DFT results

diffusion of the O self-interstitial along the Σ13 (510)[001] symmetric tilt grain boundary in rock-salt MgO, charge state 0; r²SCAN (remark: this method missed its lab check; not relaxed in its magnetic state); E<sub>seg</sub> relative to the same defect in bulk MgO (negative = bound): -2.22 eV